Computed values

Compound	Space group	System	Theory	Remark	Result
Ca2ZrO4	Pbam	Zr on Ca's site	HSE	further charges may be stable	E(2+/+) - E_VBM 4.80 eV; E_CBM - E(2+/+) 0.66 eV; E(+/0) - E_VBM 5.13 eV; E_CBM - E(+/0) 0.34 eV
BaIrZnGa2 (100) surface	P4/mmm	top layer IrZnGa, then BaGa	r²SCAN	-	WF 4.6 eV